two-atom system of uncharged Xe and Hg in free space, state: lowest found, energy reference: free atoms by scalar-relativistic MP2 (remark: not checked against measurements) → interatomic potential energy U(r) at r = 1.6 Å 33.55 eV, interatomic potential energy U(r) at r = 1.8 Å 16.66 eV, interatomic potential energy U(r) at r = 2 Å 8.629 eV, interatomic potential energy U(r) at r = 2.2 Å 4.633 eV, interatomic potential energy U(r) at r = 2.4 Å 2.538 eV, interatomic potential energy U(r) at r = 2.6 Å 1.383 eV
amorphous form of InGaZnO₄, O atom (of those within 4 Å) whose 1s level changes most at an O vacancy (charge 0) by r²SCAN with a full core hole (remark: such values missed their lab check; a learned potential made the glass; some sites may ionize in a larger cell; some sites include a lasting rearrangement of the glass) → shift of the centroid of the O K-edge absorption (relative to the same atom without the defect, mean over the 5 sites where it's bonded to 1 In, 1 Ga and 2 Zn) -0.22 eV, shift of the intensity-weighted mean energy of the oxygen K-edge absorption from the same atom's defect-free value, averaged across the 4 sites where the absorber is bound to 1 In and 3 Zn -0.29 eV
amorphous SiO₂ with 4.1 OH/nm², MoCl5 adsorbed on a full inhibitor layer of butyl(dimethylamino)dimethylsilane (bound by SiMe2(nBu)(NMe2) + H* → SiC6H15* + C2H7N; 2.1 per nm²), less one molecule per cell,, slab cell with a surface area of 1.45 nm² by r²SCAN+rVV10 (remark: not checked against measurements; one patch of a glass that a learned potential made; the slab has a lower form) → adsorption energy of the intact molecule, negative when bound -0.68 eV
hydroxylated anatase TiO₂(001) surface (4.7 terminal OH/nm²), Ti atom (in C6H18N3Ti; bonded to 3 N, and to O of the surface) of the adsorbed product of the step O-H* + Ti(NMe2)4 → O-Ti(NMe2)3* + HNMe2, coverage 0.78 × 10¹⁴ cm⁻² by PBEsol ΔSCF on r²SCAN+rVV10 geometries (remark: not checked against measurements; the real surface's full reconstruction is left out; the product may have lower forms; less sure for a transition metal in a compound) → core-level Ti 2p3/2 binding-energy shift (relative to Ti bonded to 4 N in gaseous Ti(NMe2)4) 0.42 eV
reactant adduct in the vapor-phase protolysis step TaF₅ + HCl → TaClF₄ + HF, S = 0 by ωB97X-D3(BJ) → ΔS(298 K, 1 bar) relative to separated reactants -116.4 J/(mol K), Σq_Hirshfeld (atoms of reactant 1) -0.24 e
ferroelectric Pca2_1 Hf₀.₅Zr₀.₅O₂(111) film sandwiched between Ru(0001) electrodes under short-circuit conditions, 6 cation planes thick, ordered alloy, hcp Ru strained to fit the film, abrupt single-domain model, polarization counted from cubic fluorite, with 1/2 O added and 1/2 H added for each outermost cation at its top interface by RPBE on r²SCAN+rVV10 geometries (remark: not checked against measurements; such voltages were far off in lab checks, mostly with the wrong sign) → V_built-in (top-electrode minus bottom-electrode electron barrier, zero electric displacement) 0.36 V
a-In-Ga-Zn-O (In:Ga:Zn = 1:4:1) containing an H_i defect, 174-atom supercell, sample 2, EF at the CBM, referenced to ½H₂ by DD-PBE0 (remark: a learned potential made the glass; not checked against measurements) → lowest defect formation energy over all sites, charge state +1 -0.09 eV, minimum E_form over sites (q = -1, non-hydride structures omitted at q = -1) 0.07 eV, formation energy of a hydroxyl with two nearby trapped electrons at the most stable site in charge state -1 -0.72 eV
amorphous form of In₂O₃, O atom (bonded to 4 In; 3.42 Å from the defect) at interstitial H (charge +1; as a hydroxyl; nearest metals In at 2.6 Å, In at 2.6 Å, In at 2.8 Å, In at 2.8 Å and In at 3.5 Å) by DFT (r2SCAN) (remark: such values missed their lab check; a learned potential made the glass) → NQCC C_Q for ¹⁷O -1.97 MHz, asymmetry parameter η of the electric field gradient tensor 0.32
β-phase Si₃N₄ (0001) surface functionalized with OH at 6.0 groups/nm² and NH at 6.0 groups/nm², etch step (*N)2(*NH)Si(OH) + HF(g) → (*N)2SiF(OH)···*NH2 (HF adding across the Si-N back bond (to *NH), with a neighbouring group of the surface as the proton's relay), 1.50 nm² slab model by transition-state theory on HSE06-D3(BJ)//r²SCAN+rVV10 (remark: r2SCAN+rVV10 missed its lab check on barriers; the surface is metastable, as it has a lower form) → log10 of the reaction rate per free site in s⁻¹ from the gas phase at 1 Torr and 25 °C -10.9, log10 of the reaction rate per free site in s⁻¹ from the gas phase at 1 Torr and 250 °C -5.3, log10 of the reaction rate per free site in s⁻¹ from the gas phase at 1 Torr and 600 °C -2.3, log10 of the elementary-step rate constant in s⁻¹ from the adsorbed state at T = 25 °C -8.5, log10 of the elementary-step rate constant in s⁻¹ from the adsorbed state at T = 250 °C 0.5, log10 of the elementary-step rate constant in s⁻¹ from the adsorbed state at T = 600 °C 5.2
elementary step Al(C₂H₅)F* → AlF* + C₂H₅* on RhAl(110) with mixed Al/Rh termination by harmonic transition-state theory on RPBE//rev-vdW-DF2 → log10 k_fwd (s⁻¹) at 200 °C 4.1, log10 k_fwd (s⁻¹) at 300 °C 5.6, log10 k_fwd (s⁻¹) at 400 °C 6.6, log10 of the reverse rate constant in s⁻¹ at 300 °C, per site at unit coverages 7.5
amorphous phase of In-Ga-Zn-O with 3:2:1 cation stoichiometry, Ga atom (bonded to 4 O; 2.75 Å from the defect) at interstitial H (charge -1; as H on metal; nearest metals In at 1.9 Å, In at 2.0 Å, Ga at 2.8 Å, Ga at 3.0 Å and In at 3.5 Å) by DFT (r2SCAN) (remark: such values missed their lab check; a learned potential made the glass; the structure isn't a minimum in HSE06; usually not the lowest form at this charge) → ⁷¹Ga quadrupolar coupling constant C_Q 21.5 MHz, asymmetry parameter η of the electric field gradient tensor 0.82
h-boron nitride (space group No. 194), nitrogen vacancy (VN), at the measured lattice, charge -1, atom: B with 2 N at 1.57 Å and 2 B at 2.03 to 2.06 Å, 1.1 Å from the defect by PBEsol ΔSCF on r²SCAN geometries (remark: such values missed their lab check, which had only other elements) → B 1s binding energy shift with respect to the pristine bulk -1.64 eV